Computed values

According to HSEsol, a sheet of Sn2Ge2P2IBr (remark: doubtful) has an ionization energy of 5.56 eV.

According to optB86b-vdW, WGe2(101) surface (I4/mmm) (slab thickness = 9.3 Å) has a density of states within about 0.2 eV of the Fermi energy of 0.414 states/eV per atom.

According to DFT-PBE, a neutral As vacancy in SrNi2As2 (I4/mmm) (under +1.2% of biaxial strain in the (001) plane (on the ordered crystal's own axes), 25-atom cell) has an average nearest-neighbor outward relaxation at the defect site of 0.565 angstrom and a maximum host-atom displacement of 0.572 angstrom.

At the DFT-PBEsol level, Fe(001) surface (Fm-3m) (slab thickness = 3.4 Å) shows a density of states within about 0.2 eV of the Fermi energy of 0.869 states/eV per atom and a spin polarization near EF of -38.65 %.

According to HSE06@PBE, HfSSe (Cm) has a computed maximum gap around the Fermi energy of 1.532 eV and a computed energy separation between the highest filled and lowest empty states of 1.532 eV.

At the PBE+D4 level, neutral antisite Cs on the Rb sublattice in ordered Cs0.25Rb0.75H (Pm-3m) (relative to the pure elements, supercell of 32 atoms) (remark: doubtful: it includes the strain energy of another functional's geometry) shows a formation energy E_f of -0.09 eV.

At the optB88-vdW level, a sheet of HfNCl (Pmmn) (2 layers) shows an electron affinity (EA) of 4.34 eV.

According to PET-MAD-S 1.6 (machine-learned potential), ordered PbSe0.5Te0.5 (R-3m) has an atomic volume of 32.4 Å^3/atom.

At the DFT-PBEsol level, CuPt-ordered In0.5Ga0.5P(11-20) surface (R3m) (slab thickness = 8.0 Å) shows an ionization energy of 5.31 eV.

According to DFT-PBEsol, Ga2AlAsSb2 (I-4m2) has an atomic volume of 21.4 Å^3/atom.

According to PBE+D3(BJ), a sheet of 1T-TiSe2 (3-layer slab) has an E_vac − EF of 5.35 eV.

At the DFT (LDA) level, MnZnS2(11-20) surface (P3m1) (slab thickness = 3.8 Å) (remark: not the ground state) shows an electron affinity (EA) of 4.31 eV.